Simulation summary

Within linear response in LDA, cubic RbOs2O6 in Fd-3m, no. 227 is found to have a maximum Stoner factor of 0.60.